PtS8SnTi2 in P3m1, No. 156, -2.4% (0001) biaxial strain by r2SCAN+rVV10 => lattice constant a 3.432 Å, lattice constant c 23.18 Å, density 4.678 g/cm³, mean distance to the nearest neighbour 2.432 Å, shortest distance from Pt to its first shell of neighbours 2.367 Å, longest distance from Pt to its first shell of neighbours 2.369 Å